Q: What does r2SCAN give for the (Cu_i–Y_Hf) defect complex in monoclinic HfO2 in P2_1/c (charge state +2) (remark: such values missed their lab check)?
A: The initial-state O 1s ΔBE referenced to the defect-free host (1 atom, distance to defect center 1.4 Å, algebraic minimum over 2 nonequivalent sites at that distance) is 1.54 eV, the initial-state O 1s core-level binding energy shift relative to the pristine crystal for an atom 1.4 Å from the defect center (higher value of 2 inequivalent site types at that distance) is 1.63 eV, the O 1s binding energy shift relative to defect-free bulk in the initial-state approximation (single atom 2.3 Å from the defect centre) is 0.26 eV, the O 1s binding energy shift relative to defect-free bulk in the initial-state approximation (single atom 2.6 Å from the defect centre) is 0.07 eV, the O 1s binding energy shift relative to defect-free bulk in the initial-state approximation (single atom 2.8 Å from the defect centre) is 0.22 eV and the O 1s binding energy shift relative to defect-free bulk in the initial-state approximation (single atom 3.0 Å from the defect centre) is 0.47 eV.